Calculated properties

Formula; Symmetry; Method; Remark; Transverse optical phonon frequency at the Γ point [1/cm]
tetragonal silver gallium sulfide; -; GGA-PBE; the highest polar mode's; 334
cubic barium zirconate; -; HSE06+D3; the highest polar mode's; 526
rubidium cobalt fluoride; Pm-3m; PBE+D3; the highest polar mode's; 350
bismuthinite (bismuth sulfide); -; revPBE+D3; the highest polar mode's; 298